First-principles data

Crystal & Space group & Case & Method & Result \\
\hline
GaCuSi2O6 & #146 & under 10 GPa pressure & B3PW91 & calculated band gap 3.06 eV \\
GeP & #166 & with the lattice vectors of SiP & rev-vdW-DF2 & incompressibility 55 GPa \\
La2Pt & Pnma & - & PET-MAD-S 1.6 (machine-learned potential) & incompressibility 53 GPa \\
Bi2Fe2Cs & #139 & - & DFT (PBEsol) & lowest zone-center optical phonon frequency (negative if imaginary) 50.25 1/cm \\
NbBiCa2O6 & #12 & -3% strain applied along the [010] axis & hybrid DFT (HSE06) & calculated band gap 2.99 eV \\
MoC & #216 & - & OFR2 & electronic density of states near the Fermi level (within about 0.2 eV) 0.632 states/eV per atom; mean Fermi speed 3.622 10⁵ m/s; energy relative to the WC-type phase 615.1 meV per atom \\
CsAgO2 & Pmmm & - & DFT (PBEsol) & electron effective mass 0.78 m0 \\
MoSi2-type PdTi2 & #139 & - & DFT (PBEsol) & electronic density of states near the Fermi level (within about 0.2 eV) 0.621 states/eV per atom; mean Fermi speed 4.233 10⁵ m/s \\